Compound; Space group; Theory; Computed E_g [eV]
Al5As3Se3; Cm, #8; DD-RSH-CAM with spin-orbit coupling; 2.10